DFT results

Calculations on CdZn2Te3 in #20 with DFT-LDA yield a direction-averaged hole mass mh (harmonic mean) of 0.187 m0.